Computed values

Formula, Symmetry, Functional, Remark, Formation enthalpy [eV/atom], measured
V2Cr3, "I4/mmm, no. 139", MS0, -, 0.0, -
TiWC2, R3m, RPA@r2SCAN, -, -0.6, -
In4NSb3, "Pmm2, no. 25", HSE06, -, 0.0, -
PtSe2Cl6, "P-1, no. 2", HSE06+D3(BJ), -, -0.5, -
Pd2InGa, Fm-3m, LDA, -, -0.5, -
SrAgZn, "P4/nmm, no. 129", r²SCAN, -, -0.2, -
ordered In0.2Ga0.8As0.6Sb0.4, "R3m, no. 160", LDA, doubtful: it includes the strain energy of another functional's geometry, -0.2, -
Au2CdSiS3Te, "Cm, no. 8", HSE06, -, -0.3, -
InAlBP3, "Cm, no. 8", PBEsol, -, -0.2, -
TiV2Ru, "F-43m, no. 216", rSCAN, doubtful: it includes the strain energy of another functional's geometry, -0.3, -
MoRh2, "P63/mmc, no. 194", LDA, -, -0.1, -
HfRu2P2, "I4/mmm, no. 139", MACE-MPA-0 (machine-learned potential), -, -0.8, -
Sr3Sc4O9, "R3, no. 146", r2SCAN+D3(BJ), doubtful: it includes the strain energy of another functional's geometry, -3.6, -
Ta2Ti3Mn, "R-3m, no. 166", AM05, doubtful: it includes the strain energy of another functional's geometry, -0.1, -
Rb2InLuS4, "P2/m, no. 10", SCAN, doubtful: it includes the strain energy of another functional's geometry, -1.6, -
TiNbSnC, "P63mc, no. 186", PET-MAD-S 1.6 (machine-learned potential), -, -0.7, -
TaNbInC, "P-3m1, no. 164", MACE-MPA-0 (machine-learned potential), -, -0.4, -
AlIn3N2PAs, "Cm, no. 8", PBEsol, -, -0.1, -
Au5Ag, "P-62m, no. 189", TM, doubtful: it includes the strain energy of another functional's geometry, 0.0, -
ZrAl2Si2, "P-3m1, no. 164", RPA@r2SCAN, -, -0.2, -
NaCuF2, "P63/mmc, no. 194", PBEsol, -, -1.7, -
TiMo2Ru3, P4/mmm, PBEsol, -, -0.1, -
Cs2LiYI6, "Fm-3m, no. 225", LDA, -, -1.8, -
LiBO2, "Cc, no. 9", PBEsol, -, -2.4, LiBO2 (P21/c): formation enthalpy -1032.2 kJ/mol (298.15 K)
ordered VNiGe0.5Si0.5, "P4mm, no. 99", PBEsol, -, -0.5, -
SrMg2As2, "P-3m1, no. 164", r²SCAN, -, -1.2, -
Sr2CaZr3N6, "C2/m, no. 12", PET-OMat-S (machine-learned potential), -, -1.4, -
ordered NbS1.25Se0.75, "Cm, no. 8", r2SCAN+D3(BJ)-ATM, -, -1.2, -
SnPb3CGe3, "P3m1, no. 156", HSE06, -, 0.7, -
ordered Ba0.75Sr0.25HN, "Imm2, no. 44", r²SCAN, -, -0.8, -
Hf6Te3Se, Amm2, SCAN+rVV10, -, -0.7, -
HfCu4Al, F-43m, LDA, -, -0.2, -